[r2SCAN+rVV10] MgGeN2 (P-4m2, #115): heat of formation = -0.70 eV atom⁻¹
[GGA-PBEsol] RhPdAl2 (Fm-3m, #225): heat of formation = -0.94 eV atom⁻¹
[r²SCAN] LaCdPO (P4/nmm, #129): heat of formation = -1.99 eV atom⁻¹
[r²SCAN] Hf5Te4 (I4/m, #87): heat of formation = -0.72 eV atom⁻¹